Compound  Space group  System  Method  Remark  Result
Au1 Mg1 Sb1  -  film, in (110) orientation,, about 11 Å thick (on the ordered crystal's own axes), with Sn for the outermost Mg  vdW-DF2  doubtful  E_vac − E_F 4.3 eV
ordered CdS0.6Te0.4  Cm, No. 8  substitutional Sb impurity at the Te site (SbTe), 1 in 6  PET-OMat-S (machine-learned potential)  -  ΔE_sub 1.5 eV
Bi1 Ti3  C2, No. 5  neutral interstitial Ti (Ti_i), 32-atom cell  HSE06  -  DOS within ~0.4 eV of E_F 0.665 states/eV per atom
CoNiCu2  P-6m2  -  PBEsol  -  lattice parameter along the a axis 2.462 angstrom; lattice parameter c 8.264 angstrom
As1 Ge1 Ni1 Zr1  P4/nmm, No. 129  -  PBEsol  -  DOS within ~0.2 eV of E_F 0.805 states/eV per atom; G_VRH 83.91 GPa; Hill Young's modulus E_H 210.5 GPa; C11 245.0 GPa; C12 87.41 GPa; C13 102.7 GPa
Zr5TiZn6  Cmmm  (010) surface, 6.9 Å film  r2SCAN  doubtful  DOS within ~0.2 eV of E_F 0.859 states/eV per atom
B2 cobalt aluminide  Pm-3m, No. 221  substitutional Pb impurity at the Al site (PbAl), 1 in 16  PBEsol  -  DOS within ~0.4 eV of E_F 0.588 states/eV per atom
nickel selenide  P63/m, No. 176  -  HSE06  -  DOS within ~0.4 eV of E_F 0.399 states/eV per atom
ordered Zr2Ge0.5Si0.5(101)  P4/mcc, No. 124  8.3 Å film  HISS  -  E_vac − E_F 3.3 eV
Al5 Ir1  I4/mcm, No. 140  neutral Ir vacancy (VIr), 48-atom cell, Al-rich  r2SCAN  -  E_form 1.6 eV
Al1 As1 Ga3 P3  Pmm2, No. 25  -  HSE06  -  computed band gap E_g 2.1 eV
Ga2 La3 Rh18 Si10  C2, No. 5  far pair  rev-vdW-DF2  doubtful: it includes the strain energy of another functional's geometry  defect pairing energy (negative when pairing is favourable) 0.048 eV